Calculated properties

The (110) surface of Sr2InTaO6 in I4/m was studied in r²SCAN, where its surface energy per unit area equals 1.25 J/m2.

Within r²SCAN, the (001) surface of MoCr3 in Cmcm is found to have an electron work function of 4.56 eV.